## orthorhombic B4 Fe1 La2 Rh4 (#69)
PBEsol results
compression modulus: 190 GPa